Computed values

Crystal	Space group	Method	Result
Nb$_5$Te$_8$	P2/m, #10	r2SCAN+rVV10	largest atomic moment 1.10 μB; magnetisation 0.00 T; size of the spin polarisation at Fermi level 0.00 %; lead of parallel spins over the best other order -18.7 meV per magnetic atom
K2Cd4MnO4(ClO4)(OH)8	P-1	HSE06	computed band gap with spin-orbit coupling 1.63 eV